HCl-modified Si(100) (6.8 HCl nm⁻² added to the bare p(2×2) buckled-dimer surface), recoil ejection of Si2HCl3 from the surface, 23.22 eV of recoil energy imparted along the outward normal to the entire Si2HCl3 moiety, attached via 2 Si–Si bonds with its Si lying 3.16 Å beneath the topmost atom, 1.18 nm² simulation cell, 0 K, single run by r²SCAN molecular dynamics → magnetic moment within the Si2HCl3's atomic spheres (at 9.87 fs) 0.00 μB, magnetic moment within the Si2HCl3's atomic spheres (at 20.24 fs) 0.00 μB, magnetic moment within the Si2HCl3's atomic spheres (at 30.69 fs) 0.00 μB, magnetic moment within the Si2HCl3's atomic spheres (at 41.23 fs) 0.00 μB, magnetic moment within the Si2HCl3's atomic spheres (at 51.91 fs) 0.00 μB, magnetic moment within the Si2HCl3's atomic spheres (at 64.59 fs) 0.00 μB